Simulation summary

Within B3PW91, Na2AcBiSe4 (space group P2/m, no. 10) is found to have a volume of 29.1 Å³ per atom.